Simulation summary

compound	symmetry	system	method	remark	surface formation energy [J/m^2]
CoPt5	Cmmm	(010) surface, 11.6 Å film	r2SCAN+rVV10	doubtful: it includes the strain energy of another functional's geometry	2.33
ZrTi2V2N5	I4/mmm	(110) surface, 6.4 Å film	DFT-PBEsol	-	1.29